Calculated properties

HfNi7 (space group Fm-3m, cubic) by r2SCAN => E_form -0.1 eV per atom
AcCsO2 (space group R-3m, rhombohedral) by r2SCAN => O 2p orbital occupancy per atom 4.9, oxygen 2p band centre (filled states only, valence band top at zero) -1.02 eV